Computed values

Compound  Symmetry  System  Functional  Remark  CBM depth below vacuum [eV]  measured
3R-MoS2  R3m  two-dimensional (2D) nanosheet, 5 layers thick  LDA  doubtful  4.63  MoS2 (P63/mmc): electron affinity 4 eV